Calculated properties

We ran r2SCAN+rVV10 on NaBaAs [No. 189] and found that its average Bader volume of Na is 10.7 Å³, its average Bader volume of Ba is 30.6 Å³ and its average Bader volume of As is 48.2 Å³.
We ran r2SCAN+rVV10 on C12H12N2O5S [No. 2] and found that its average Bader volume of C is 10.3 Å³, its average Bader volume of H is 4.6 Å³, its average Bader volume of O is 17.3 Å³, its average Bader volume of N is 13.9 Å³ and its average Bader volume of S is 3.7 Å³.
When Ca5Cu2N4 [No. 130] is calculated with r²SCAN, the average Bader volume of Ca is 14.4 Å³, the average Bader volume of Cu is 23.3 Å³ and the average Bader volume of N is 19.3 Å³.
We ran r²SCAN on NiRu2 [No. 63] and found that its average Bader volume of Ni is 10.3 Å³ and its average Bader volume of Ru is 13.6 Å³.